Computed values

* LaCuGa (Pnma): GGA-PBEsol mass per unit volume 7.54 g/cc, density of states at the Fermi energy 0.63 per eV per atom
* Gd2RuPd (Fm-3m): r²SCAN max. atomic moment 7.10 μ_B, magnetisation μ_0M 1.98 T, spin polarization ratio at the Fermi energy (absolute value) 15 %, E(lowest non-FM order) − E(FM) 6 meV per magnetic atom
* AlZn2LiTe4 (Pnma): r²SCAN+rVV10 mass per unit volume 4.81 g/cc, cohesive energy per atom 2.99 eV/atom
* TlSn2F5 (P21/m), (010) surface, against: Si: r²SCAN+rVV10 ionisation energy I at the semilocal level 5.97 eV, electron affinity (semilocal DFT) 2.61 eV
* MgCu2-type Al2Sr (Fd-3m): GGA-PBE average volume per atom 24 Å3/atom
* AlPt2Li (331) surface (Fm-3m): GGA-PBE surface energy γ 1.4 J m⁻²
* CsBaPt4 (F-43m), (111) surface, another cut: GGA-PBE surface energy γ 0.6 J m⁻²
* KLiBeS2 (I-4m2): HSE calculated band gap 4.2 eV
* chalcopyrite GaAgTe2: r²SCAN+rVV10 mass per unit volume 5.96 g/cc, formation energy ΔE_cp relative to the most competing phases -25 meV per atom, cohesive energy per atom 3.10 eV/atom; vs experiment: density 6.08 g/cm³ (chalcopyrite, 298 K), cohesive energy 2.81 eV per atom (mass spectrometry)
* hexagonal antiperovskite Ba3LiN: GGA-PBE E_form -0.3 eV/atom
* ordered Rb0.375K0.625NbN2 (P1): r²SCAN net magnetic moment μ 0.0 μ_B/atom
* Ir3Au on Ru(0001) at a strain of −1%, a temperature of 100 °C and a pressure of 10000 Pa: VASP (RPBE) lowest exchange energy E_ex with the second layer 0.08 eV, OH + H activation energy (E_a) 0.75 eV, log10 of the time to clean the surface in seconds 2.98
* three-coordinate oxygen vacancy neighboring scandium in the polar HfO2 polymorph at a relative chemical potential Δμ(O) of −3.8 eV: our DFT code (r²SCAN, Freysoldt) (remark: Fermi level 2 eV below the conduction edge) formation energy E_f 2.09 eV
* YBi3O4Cl4 (Pmm2): r²SCAN+D4 mass per unit volume 6.91 g/cc, formation energy ΔE_cp relative to the most competing phases 2 meV per atom
* PdNaGe (P4/nmm): r²SCAN+rVV10 average volume per atom 20 Å3/atom
* Ge: germanium with 2 C and 1 N added, and 4 Ge removed, in charge state −1, structure fd7cac: our DFT code (PBEsol) energy relative to the initial configuration -0.33 eV
* Heusler SnTiPd2: r²SCAN+rVV10 E_form -0.6 eV/atom
* TiN on 1.8 nm HfO2 and 0.5 nm SiO2, cap plane with 1 Al, oxygen plane with 3 N, contact plane with 4 W: VASP (PBE) V_GS(th) -0.581 V, base-10 logarithm of the gate leakage current density 0.835 A/cm², channel sheet carrier density 25.7 10¹²/cm², effective work function of the gate electrode (Φ_m,eff) 3.61 eV
* AuPt5 (C2/m): r²SCAN+rVV10 average volume per atom 15 Å3/atom
* SrIr3B (Pm-3m), (100) surface, another cut: r²SCAN+rVV10 surface energy γ 2.2 J m⁻²
* BaNaBO3 (C2/m), element: Na, temperature: 600, vacancies: 2: PET-MAD, by classical dynamics (remark: an upper limit) log10 Na self-diffusivity (or upper limit) in MD simulations with a universal machine-learned force field at T = 600 K and 2% Na-site vacancy concentration -7.45 cm²/s, log₁₀ σ_Na (ionic, 600 K, 2% of Na sites vacant, universal-potential MD, value or upper limit) -2.89 S/cm
* inverse perovskite SrLiH3 (Pm-3m): r²SCAN mass per unit volume 2.96 g/cc, formation energy ΔE_cp relative to the most competing phases -23 meV per atom, cohesive energy per atom 2.68 eV/atom; vs experiment: density 2.877 g/cm³ (perovskite, X-ray powder diffraction)
* FeSr2O4 (I4/mmm): r²SCAN (remark: the magnetic order is undecided) net magnetic moment μ 0.5 μ_B/atom
* Bi3Pb4Te9 (R-3m): r²SCAN calculated band gap 0.0 eV
* monoclinic YBO3: r²SCAN net magnetic moment μ 0.0 μ_B/atom
* Ni2Y2I (P6_3/mmc): r²SCAN (remark: the magnetic order is undecided) max. atomic moment 0.10 μ_B, magnetisation μ_0M 0.01 T, spin polarization ratio at the Fermi energy (absolute value) 24 %, E(lowest non-FM order) − E(FM) 1 meV per magnetic atom
* SrRhGe3 (I4mm): r²SCAN E_form -0.6 eV/atom
* Si: the Si(001) surface with 3 N and 2 O added, structure f596fa: our DFT code (PBEsol) energy relative to the initial configuration -0.56 eV
* Pt3TcB (10-10) surface (P3m1): r²SCAN surface energy γ 1.9 J m⁻²
* Ga16Co7Hf6 (Fm-3m): r²SCAN E_form -0.4 eV/atom
* Br/CN/OH-terminated Si(111) (1:1:1): HSE ionisation energy 6.94 eV, electron affinity (EA) 5.81 eV
* Li2PtSi3 (P-6m2): r²SCAN net magnetic moment μ 0.0 μ_B/atom